pristine Mo(110) compared with an amorphous Si3N4 surface carrying 4.3 NH2 and 4.3 NH groups per nm², initial uptake of tetrakis(dimethylamido)molybdenum after the inhibitor acetylacetone (enol) (100 Pa; a full layer wherever it stays), under 10 Pa of precursor | transition-state theory on rev-vdW-DF2//r2SCAN+rVV10 (no better than guessing on published processes) (remark: this method missed its lab check on sticking probabilities; first steps on ideal surfaces, not a film's selectivity; one patch of a glass that a learned potential made; the reference surface relaxed to a lower form; the slab has a lower form; this approach missed its lab check on selectivity; uptake on Mo(110) may be too high) | log10 of the ratio of the uptake rate on Mo(110) to that on Si3N4 at 150 °C: -21.2 | log10 of the ratio of the uptake rate on Mo(110) to that on Si3N4 at 250 °C: -17.6 | log10 of the ratio of the uptake rate on Mo(110) to that on Si3N4 at 350 °C: -15.2